{"compound": "Ti₅WGe₂Si₂ (100) surface", "space_group": "Cmmm, #65", "system": "film thickness 7.1 Å", "method": "HSEsol", "theoretical band gap [eV]": 0.00}
{"compound": "ordered LaP₀.₂As₀.₈ (010) surface", "space_group": "Immm, #71", "system": "film thickness 12.2 Å", "method": "HISS", "theoretical band gap [eV]": 0.29}
{"compound": "TiSbSe₄", "space_group": "C2/m, #12", "system": "atomically thin sheet, 3L", "method": "r2SCAN+rVV10", "theoretical band gap [eV]": 0.00}
{"compound": "IrAl₃ (001) surface", "space_group": "Cmcm, #63", "system": "film thickness 16.9 Å", "method": "vdW-DF2", "theoretical band gap [eV]": 0.00}
{"compound": "Cs₂SbOF₅ (100) surface", "space_group": "I4mm, #107", "system": "film thickness 12.6 Å", "method": "HSE06 hybrid DFT", "theoretical band gap [eV]": 5.05}
{"compound": "AgCrO₃F", "space_group": "C2/m, #12", "system": "atomically thin sheet, 2L", "method": "HSE06+D3", "theoretical band gap [eV]": 3.26}
{"compound": "MgLaSn (100) surface", "space_group": "P4/nmm, #129", "system": "film thickness 4.6 Å", "method": "DFT (PBEsol)", "theoretical band gap [eV]": 0.00}
{"compound": "CdHg2STe2", "space_group": "Cmc21", "method": "HSE06 hybrid DFT", "theoretical band gap [eV]": 0.62}
{"compound": "Ni3CuAl2", "space_group": "P4/mmm", "system": "(101) surface, 8.2 Å film", "method": "HSE06 hybrid DFT", "theoretical band gap [eV]": 0.00}
{"compound": "Ta₃VSe₁₀", "space_group": "Pm, #6", "method": "r2SCAN+rVV10", "theoretical band gap [eV]": 0.69}
{"compound": "Hf3PtSe8", "space_group": "C2/m", "system": "sheet, 2 layers", "method": "HSE06+D3", "theoretical band gap [eV]": 1.12}
{"compound": "FeCoGa", "space_group": "I4mm", "system": "(100) surface, 5.7 Å film", "method": "HSE06 hybrid DFT", "theoretical band gap [eV]": 0.00}
{"compound": "MgCdZnTe₃ (010) surface", "space_group": "Imm2, #44", "system": "film thickness 8.9 Å", "method": "HSE06 hybrid DFT", "theoretical band gap [eV]": 2.63}
{"compound": "MgLa2Zn", "space_group": "Fm-3m", "system": "(110) surface, 10.7 Å film", "method": "r2SCAN+D3(BJ)-ATM", "theoretical band gap [eV]": 0.00}
{"compound": "La₆RhCo₂ (112̄0) surface", "space_group": "P3̄1m, #162", "system": "film thickness 3.5 Å", "method": "AM05", "theoretical band gap [eV]": 0.00}
{"compound": "FrRbK₂BrCl₃", "space_group": "Pm, #6", "method": "MS1", "theoretical band gap [eV]": 5.24}